Calculated properties

According to a mean-field microkinetic model on optB88-vdW//rev-vdW-DF2 (worse than guessing on published processes), thermal ALD of TiSi2 on Si-terminated C54-TiSi2(111) from Ti(CH3CH(CH3)O)4, then SiH4, then H2 (doses: 10 Pa for 2 s then 100 Pa for 10 s then 100 Pa for 10 s, with 5 s purges) (remark: this model missed its lab check; the model has no sink for the precursor's carbon, so any that stays limits growth; saturation is unsure, as dense layers rebuild the surface; no growth of TiSi2, with solid SiC favoured; that may be false, as this functional puts deposition too far uphill; not yet steady) has a net growth per cycle (GPC) of Si at 100 °C of 0.0065 atoms/nm² and a net growth per cycle (GPC) of Ti at 100 °C of 0.00 atoms/nm².
According to optB88-vdW//rev-vdW-DF2, the elementary step SiH2F2* + * → SiHF2* + H* on Mo(110) (remark: the same calculation in rev-vdW-DF2 missed its lab check; it probably has a faster way to split) has an energy barrier for the surface reaction from the adsorbed initial state of 0.03 eV and an E_a,app (from the gas-phase reactant) of -1.94 eV.
According to TASK, LiRhIn2 in Fm-3m, no. 225 (remark: not checked against measurements) has a ρ₀λ product (constant mean free path approximation) of 9.46 ×10⁻¹⁶ Ω m².
At the ωB97M-V/SMD//B3LYP-D4 level, the aqueous cleavage of the Si-O bond of SiH2(SiH3)-OH (a cluster model of silicon) by HF with H3O⁺ (3 additional explicit water molecules, 1 M preassociated etchant, associative pathway) (remark: this method missed its lab check; no saddle was found, so a constrained structure stands in for it) shows a Gibbs energy of the Si–O cleavage transition state (TS2) at 25 °C measured from the reactants at infinite separation of 12.0 kJ mol⁻¹.
According to RPBE ΔSCF on r2SCAN+rVV10 geometries, an F atom (bonded to Si of the surface) of reacted BF3 (split into BF2 (on Co) and F (on Si)) on Si-terminated bare CoSi2(111) surface (outermost trilayer Si-Co-Si) (0.91 nm⁻² coverage) (remark: its lab check passed, but had no case like this; other products may be lower) has a binding energy of the F 1s photoemission line (zero at the Fermi level, calibrated using one measured line) of 684.52 eV.
At the HSE06 hybrid DFT level, C on Si's site next to interstitial H in diamond cubic Si in Fd-3m (in its lowest form at each charge) shows a charge-state transition level (0/+1) referenced to the VBM of 0.23 eV, a pressure derivative of the (+1/0) level position above the valence-band maximum of -2 meV/GPa and a shift per unit pressure of the (+1/0) trap depth measured from the conduction band edge, E_C − E_T of -16 meV/GPa.
At the PBE0-D3(BJ) on r2SCAN+rVV10 geometries level, the reaction Si-C + H2O → Si-OH + H-C of one molecule with one Si-C bond in amorphous hydrogenated silicon carbonitride (a-SiCN:H) containing 21 at.% hydrogen (Si46N32C26H28 model) (at a representative 2.08 Å Si–C bond, attacked Si coordinated by 1 H, 1 N and 2 C, leaving C by 1 H and 3 Si at 93°, 120° and 138° to the bond) (remark: the glass is a bond-switching model; this glass's gap and easiest reactions may be those of defects) shows a theoretical band gap at Γ of the host cell before the molecule is added of 3.19 eV, a theoretical cell bandgap at the Γ point with the molecule adjacent, prior to reaction of 3.29 eV, a theoretical gamma-point energy gap of the simulation cell at the TS geometry of 3.83 eV and a theoretical supercell band gap at Γ in the product state of 4.19 eV.
At the r2SCAN+rVV10 level, Mg-doped Ir(111) with 0.25 ML Mg substituted in the surface layer (remark: the added element's arrangement is assumed) shows a d-band centre of top-layer Ir with respect to E_F of -2.08 eV.